Task: estimate the harmonic transition-state theory on optB88-vdW//rev-vdW-DF2 result for the reaction HfCpCl3* + H* → HfCl3* + CpH* on Si-terminated HfSi(210) (axes b < c < a) (remark: the same calculation in rev-vdW-DF2 missed its lab check on barriers; only an estimate, as no saddle converged).
Answer: base-10 logarithm of the per-site forward rate constant in s⁻¹ at 200 °C and unit coverages -12.5, base-10 logarithm of the per-site forward rate constant in s⁻¹ at 300 °C and unit coverages -8.1, base-10 logarithm of the per-site forward rate constant in s⁻¹ at 400 °C and unit coverages -5.0 and log10(k_rev/s⁻¹) at 300 °C, per site at unit coverages -2.4

Q: What does r2SCAN meta-GGA give for a H–H defect pair (H_i–H_i) in wurtzite beryllium oxide (charge 0, C3v symmetry, local vibrational mode: the 2nd highest of 3, mainly a rattling of the whole H2 molecule, 2-fold degenerate)?
A: The harmonic isotopic wavenumber shift for H → D substitution at both H sites of the defect is -388.5 cm-1 and the ν(H)/ν(D) (harmonic, H → D at both defect H atoms) is 1.351.